Simulation summary

1. bixbyite indium sesquioxide (space group Ia-3, #206), S on the O site (S(O)), charge +3, spin 1/2, about C1 symmetry, nucleus: O with 1 S at 1.59 Å and 2 In at 2.42 to 2.44 Å, 1.59 Å from the atom with the most spin: HSE06 (remark: this charge is never the stable one) atomic p spin population ρp (PAW sphere) 0.205 electrons
2. aluminium nitride (AlN), Al-on-N antisite defect (Al(N)), charge +1, spin 3/2, about C3v symmetry, nucleus: N with 4 Al at 1.85 to 1.90 Å, 3.46 Å from the atom with the most spin, mean of 3 alike: HSE06 atomic p spin population ρp (PAW sphere) 0.023 electrons
3. low quartz (silicon(IV) oxide), N–Mg defect pair (N(O)–Mg(Si)), charge -1, spin 1, about C1 symmetry, nucleus: N with 1 Si at 1.76 Å and 1 Mg at 2.12 Å, part of the defect and with the most spin: HSE06 atomic p spin population ρp (PAW sphere) 1.158 electrons
4. C-type yttrium(III) oxide, oxygen divacancy (Va(O)–Va(O)), charge +1, spin 1/2, about C2 symmetry, nucleus: O with 4 Y at 2.23 to 2.34 Å, 4.68 Å from the atom with the most spin, mean of 2 alike: HSE06 atomic p spin population ρp (PAW sphere) -0.004 electrons
5. zircon-type hafnium(IV) silicate, silicon–oxygen divacancy (Va(Si)–Va(O)), charge -1, spin 1/2, about C1 symmetry, nucleus: O with 2 Hf at 2.05 to 2.13 Å and 1 O at 2.22 Å, with the most spin: HSE06 (remark: this charge is never the stable one) atomic p spin population ρp (PAW sphere) 0.704 electrons
6. wurtzite GaN (space group P63mc), Al on Ga's site next to a vacancy of Ga, charge 0, spin 3/2, about Cs symmetry, nucleus: N with 3 Ga at 1.91 to 1.92 Å, 3.49 Å from the atom with the most spin: HSE06 atomic p spin population ρp (PAW sphere) 0.449 electrons
7. sinoite (disilicon dinitride oxide), vacant N site (Va(N)), charge +2, spin 1/2, about C1 symmetry, nucleus: O with 2 Si at 1.59 to 1.67 Å, 3.64 Å from the atom with the most spin: HSE06 (remark: this charge is never the stable one) atomic p spin population ρp (PAW sphere) 0.022 electrons
8. m-hafnium dioxide, Li on the Hf site (Li(Hf)), charge -2, spin 1/2, about C1 symmetry, nucleus: O with 3 Hf at 2.04 to 2.18 Å, 2.73 Å from the atom with the most spin: HSE06 (remark: this charge is never the stable one) atomic p spin population ρp (PAW sphere) 0.034 electrons
9. ordered Hf0.5Zr0.5O2 (space group Pc, #7), Ga on the Hf site (Ga(Hf)), polar orthorhombic phase, Hf and Zr in alternate (001) planes, charge 0, spin 1/2, about C1 symmetry, nucleus: O with 2 Hf at 2.02 to 2.23 Å and 1 Zr at 2.17 Å, 2.61 Å from the atom with the most spin: HSE06 (remark: a lower, rearranged state exists) atomic p spin population ρp (PAW sphere) 0.067 electrons
10. monoclinic gallia, vacant O site (Va(O)), charge +1, spin 1/2, on the O site with 3 Ga at a mean 1.91 Å, about Cs symmetry, nucleus: O with 4 Ga at 1.92 to 2.09 Å, 4.23 Å from the atom with the most spin: HSE06 (remark: this charge is never the stable one) atomic p spin population ρp (PAW sphere) 0.010 electrons
11. anatase (titanium(IV) oxide), Ge on the Ti site (Ge(Ti)), charge +1, spin 1/2, about Cs symmetry, nucleus: O with 1 Ge at 1.88 Å and 2 Ti at 1.93 to 2.04 Å, 2.64 Å from the atom with the most spin, mean of 2 alike: HSE06 atomic p spin population ρp (PAW sphere) 0.033 electrons
12. InGaZnO4 (space group P2/m), Li on Zn's site, Ga and Zn ordered in rows, charge +1, spin 1, about C1 symmetry, nucleus: O with 1 Ga at 1.91 Å, 1 Li at 1.97 Å and 1 Zn at 2.03 Å, with the most spin, mean of 2 alike: HSE06 atomic p spin population ρp (PAW sphere) 0.664 electrons
13. beta-Si3N4 (space group P63/m), N on Si's site, charge 0, spin 1/2, about C1 symmetry, nucleus: N with 1 N at 1.41 Å and 2 Si at 1.79 to 1.82 Å, 1.41 Å from the atom with the most spin: HSE06 atomic p spin population ρp (PAW sphere) 0.083 electrons
14. alpha-aluminium oxide, O–O defect pair (O(i)–O(i)), charge +1, spin 1/2, about C1 symmetry, nucleus: O with 4 Al at 1.84 to 2.05 Å, 2.25 Å from the atom with the most spin: HSE06 atomic p spin population ρp (PAW sphere) 0.081 electrons
15. tetragonal rutile tin(IV) oxide, Si on the Sn site (Si(Sn)), charge +1, spin 1/2, about C2v symmetry, nucleus: O with 1 Si at 1.82 Å and 2 Sn at 2.12 to 2.14 Å, 2.64 Å from the atom with the most spin, mean of 4 alike: HSE06 atomic p spin population ρp (PAW sphere) 0.023 electrons
16. tetragonal strontium titanium oxide (space group I4/mcm, #140), strontium–oxygen divacancy (Va(Sr)–Va(O)), charge +1, spin 1/2, on the O site with 4 Sr and 2 Ti at a mean 2.49 Å, about C1 symmetry, nucleus: O with 2 Ti at 1.95 to 1.98 Å and 2 Sr at 2.60 to 2.67 Å, 2.89 Å from the atom with the most spin, mean of 2 alike: HSE06 (remark: this charge is never the stable one; some of the distortion may be the host's own) atomic p spin population ρp (PAW sphere) 0.021 electrons
17. MgO (space group Fm-3m), vacancy of Mg next to interstitial H, charge +1, spin 1, about Cs symmetry, nucleus: O with 6 Mg at 2.08 to 2.14 Å, 2.94 Å from the atom with the most spin, mean of 4 alike: HSE06 (remark: HSE06, which gave the structure, may spread the hole too far) atomic p spin population ρp (PAW sphere) 0.025 electrons
18. alpha-quartz GeO2 (space group P3121), F on O's site, charge 0, spin 1/2, about C1 symmetry, nucleus: O with 2 Ge at 1.74 to 1.77 Å, 1.77 Å from the atom with the most spin: HSE06 (remark: this charge is never the stable one) atomic p spin population ρp (PAW sphere) 0.097 electrons